Computed values

compound	symmetry	case	functional	result
Ge13Si3	R3m	Pb substituting for Ge (site 9 of 13), 1 in 39	PET-OMAD-S (machine-learned potential)	energy of substitution 0.93 eV
HgCrF6	R-3	-	LDA+U	maximum site-projected spin moment 2.096 μB
NbMnCdZnO6	P1	-	HSE06	B0 145 GPa
Sc4IrZn3	P4/mmm	-	MS-B86bl	near-Fermi-level density of states (DOS, window half-width ≈ 0.4 eV) 0.586 states/eV per atom
SnGe2SiS8	P-4	-	HSE06	calculated band gap Eg 3.51 eV
Sc5Se4 (scandium selenide)	I4/m	neutral Se vacancy, supercell of 27 atoms, under scandium-rich conditions	PBEsol	formation energy 1.36 eV
CuTiO3	P-1	-	HSE06	calculated maximum bandgap in the neighbourhood of the Fermi energy 3.447 eV; calculated occupied-unoccupied gap 3.447 eV; maximum site-projected spin moment 0.757 μB
Ti2NbPd8	C2/m	-	PBEsol	near-Fermi-level density of states (DOS, window half-width ≈ 0.4 eV) 0.583 states/eV per atom; polycrystalline shear modulus in the Voigt-Reuss-Hill approximation 74.71 GPa; Young's modulus (Voigt–Reuss–Hill average) 199.4 GPa; ν (Hill average) 0.335; longitudinal sound velocity vl (polycrystalline) 5.331 km/s; transverse elastic wave velocity in the polycrystal 2.658 km/s